Simulation summary

| formula | symmetry | method | result |
|---|---|---|---|
| YSc₂In₂N₅ | R3̄m | PET-OMAD-S (machine-learned potential) | elastic constant C44 100.4 GPa; Poisson's ratio (Hill average) 0.243 |
| ordered Cd₀.₇₅Hg₀.₂₅Se₀.₂₅Te₀.₇₅ | R3m | Stillinger-Weber (force field) | elastic constant C44 18.25 GPa |